Calculated properties

1. Co3Ni3Ti2 in #187: DFT-r2SCAN shear modulus 76 GPa, Young's modulus 201 GPa
2. Ni2O7V2 in #14: r2SCAN+U shear modulus 58 GPa, Young's modulus 150 GPa
3. Mo2Ni3Pd3W in #59: DFT-r2SCAN shear modulus 87 GPa, Young's modulus 235 GPa
4. C2WZr in #166: DFT-r2SCAN shear modulus 213 GPa, Young's modulus 519 GPa
5. Zr5W3Re4Si6 in Amm2: DFT-r2SCAN shear modulus 137 GPa, Young's modulus 342 GPa
6. Mg2O3Zn in #164: DFT-r2SCAN shear modulus 104 GPa, Young's modulus 261 GPa
7. α-N4Si3 in #159: DFT-r2SCAN shear modulus 145 GPa, Young's modulus 362 GPa; vs experiment: Young's modulus = 310 GPa (α, ceramic); N4Si3 (phase not stated): shear modulus = 123 GPa
8. BaPdSe in #198: DFT-r2SCAN shear modulus 8 GPa, Young's modulus 22 GPa
9. CuN2O6 in #2: r2SCAN+U+rVV10 shear modulus 7 GPa, Young's modulus 18 GPa
10. Cu5Pd4Zn in #160: DFT-r2SCAN shear modulus 47 GPa, Young's modulus 130 GPa
11. rock-salt NTi in #225: DFT (LDA) shear modulus 214 GPa, Young's modulus 525 GPa; vs experiment: shear modulus = 173 GPa (Brillouin scattering), Young's modulus = 350 GPa
12. Ba6Cu3La2N6O6Sr4 in #69: DFT-PBEsol shear modulus 36 GPa, Young's modulus 93 GPa
13. As2Zr in #62: DFT-r2SCAN shear modulus 76 GPa, Young's modulus 188 GPa
14. GeNdRu in #129: DFT-r2SCAN shear modulus 45 GPa, Young's modulus 114 GPa
15. Ge3O8Zn2 in #147: DFT-r2SCAN shear modulus 70 GPa, Young's modulus 189 GPa
16. Ca2Li3N4P in #4: DFT-r2SCAN shear modulus 60 GPa, Young's modulus 145 GPa
17. HfCu6Ga4Al2 in Immm: DFT-PBEsol shear modulus 73 GPa, Young's modulus 185 GPa
18. Lu5O18PbY6 in #6: DFT-r2SCAN shear modulus 59 GPa, Young's modulus 155 GPa
19. Be2SiV3 in #63: DFT-r2SCAN shear modulus 101 GPa, Young's modulus 256 GPa
20. CaAl2SiO6 in C2: DFT-r2SCAN shear modulus 88 GPa, Young's modulus 222 GPa
21. CaF12Sn3 in #2: DFT-r2SCAN shear modulus 11 GPa, Young's modulus 25 GPa
22. CrO11Sn4 in #2: r2SCAN+rVV10 shear modulus 41 GPa, Young's modulus 102 GPa
23. InGa2AlO6 in Pna21: r2SCAN+rVV10 shear modulus 78 GPa, Young's modulus 206 GPa
24. BiLa7O12 in #156: r2SCAN+rVV10 shear modulus 44 GPa, Young's modulus 118 GPa
25. CsTeOF5 in P1: DFT-r2SCAN shear modulus 6 GPa, Young's modulus 16 GPa
26. TlAgMgCdSe4 in P-42c: DFT-r2SCAN shear modulus 14 GPa, Young's modulus 39 GPa
27. Hf7SnO16 in P2: DFT-r2SCAN shear modulus 83 GPa, Young's modulus 216 GPa
28. GeNi4P in #62: DFT-r2SCAN shear modulus 54 GPa, Young's modulus 147 GPa
29. O15Ti8 in #12: DFT-r2SCAN shear modulus 62 GPa, Young's modulus 163 GPa
30. Heusler AlPd2Ti in #225: DFT-r2SCAN shear modulus 33 GPa, Young's modulus 92 GPa
31. ordered Hf0.8Zr0.2Ni3 in #123: DFT-r2SCAN shear modulus 88 GPa, Young's modulus 230 GPa
32. As3GaIn2 in #156: DFT-r2SCAN shear modulus 33 GPa, Young's modulus 83 GPa